Computed values

[DFT-PBE] BaSn (Cmcm) (remark: doubtful: it includes the strain energy of another functional's geometry): energy of formation = -0.70 eV/atom
[DFT-r2SCAN] Nb3VC2 (P3m1), under +3.6% shear between [0001] and [11-20] (remark: without LO-TO splitting): top optical phonon = 639 cm-1
[r2SCAN+D3(BJ)] KAgGeS3 (P21): mean electron mass = 0.45 m_e
[MACE-MPA-0 (machine-learned potential)] Ga2AlAs3 (P3m1), [11-20] axis strained uniaxially by -1%: volume = 23.4 Å³/atom
[DFT-PBEsol] Ag3AsO4 (P-43n) (remark: without LO-TO splitting): top optical phonon = 731 cm-1
[SevenNet-0 (machine-learned potential)] WAs2 (P6222): energy of formation = 0.31 eV/atom
[PET-OMAD-S (machine-learned potential)] TiRh2CuAl8 (Cmmm), [001] axis strained uniaxially by +1.5%: energy relative to the unstrained cell = 2.396 meV/atom, uniaxial stress, positive in tension = 2.833 GPa
[DFT (LDA)] B3N2P (Imm2), [100] axis strained uniaxially by +1.6%: computed smallest direct gap = 0.692 eV